Relaxed structures from a DFT study of the reaction SiH2I2* → SiHI2* + H* on Si-terminated C54-TiSi2(111) precovered with 8.8 Br per nm²

They can include metastable forms and reference structures, such as a clean host or a free molecule. Learned potentials proposed many of the starting structures, and made any amorphous part.

A slab (Br12Si48Ti24), relaxed in rev-vdW-DF2 with the first 30 atoms held:
84
Lattice="11.8869 0 0 -3.2621 11.4608 0 0 0 25" pbc="T T F"
Si 0.07 2.651 6
Si 6.014 2.651 6
Si 2.945 6.471 6
Si 8.889 6.471 6
Si -0.123 10.292 6
Si 5.82 10.292 6
Si 3.042 1.896 6.934
Si 8.986 1.896 6.934
Si -0.026 5.716 6.934
Si 5.917 5.716 6.934
Si 2.849 9.536 6.934
Si 8.792 9.536 6.934
Ti 5.072 0.384 7.256
Ti 11.016 0.384 7.256
Ti 2.004 4.204 7.256
Ti 7.947 4.204 7.256
Ti -1.065 8.024 7.256
Ti 4.879 8.024 7.256
Ti -0.968 3.448 8.19
Ti 4.975 3.448 8.19
Ti 1.907 7.269 8.19
Ti 7.85 7.269 8.19
Ti -1.162 11.089 8.19
Ti 4.782 11.089 8.19
Si 1.062 1.936 8.512
Si 7.005 1.936 8.512
Si 3.937 5.757 8.512
Si 9.88 5.757 8.512
Si 0.868 9.577 8.512
Si 6.812 9.577 8.512
Si 3.957 1.248 9.418
Si 0.927 5.029 9.388
Si 6.85 5.034 9.419
Si -2.145 8.774 9.402
Si 3.829 8.873 9.421
Si 9.869 1.239 9.466
Si 8.577 11.192 9.628
Si 2.905 3.493 9.727
Si 8.847 3.518 9.696
Si -0.186 7.29 9.701
Si 5.788 7.274 9.712
Si 2.664 11.137 9.66
Si 3.038 6.611 10.494
Si 0.057 2.705 10.641
Si 5.925 2.671 10.56
Si 5.769 10.369 10.646
Si 8.8 6.471 10.76
Si -0.045 10.362 10.794
Ti 7.683 8.754 10.879
Ti -0.998 4.999 10.994
Ti 2.005 1.129 11.06
Ti 4.932 4.972 11.135
Ti 1.844 8.758 11.079
Ti 7.955 1.195 11.262
Si -2.251 10.173 11.586
Ti 5.017 0.452 11.944
Si 1.067 6.529 11.905
Si 3.695 10.3 11.858
Ti 10.88 0.338 11.969
Ti 7.861 4.191 11.975
Ti -1.251 7.835 12.035
Ti 4.774 7.989 11.97
Si 3.897 2.684 12.087
Si 10.001 2.787 12.091
Ti 1.825 4.117 12.073
Si 6.845 6.527 12.224
Si 3.254 6.119 12.957
Si 6.049 2.742 13.117
Si 7.166 9.053 13.311
Si 0.156 2.626 13.444
Br -0.538 5.714 13.627
Si 1.478 9.008 13.6
Br 8.91 0.413 13.715
Si 8.612 7.214 13.684
Br 0.975 0.339 13.858
Br 8.738 3.86 14.288
Br -0.786 9.018 14.398
Br 5.183 8.58 14.491
Br 1.809 11.231 14.462
Br 2.758 4.427 14.628
Br 5.79 2.836 15.429
Br 2.131 7.861 15.519
Br -0.21 2.818 15.734
Br 8.598 6.872 15.957
